First-principles data

r2SCAN gives a dangling bond on a Ga atom bonded to three N, with H added, near the interface of Si3N4 on the polar orientations of GaN (0.6 Å inside GaN from interface 1, Si3N4/GaN on the (0001) Ga face) (remark: one site in one model; a lower structure may be missing; not checked against measurements) an energy to release H into an interstitial site 4.9 Å into GaN, Fermi level mid-gap in GaN of 0.71 eV and an energy gained by moving H from an interstitial site 4.9 Å into GaN to the bound site, EF at the conduction-band edge of GaN of 2.59 eV.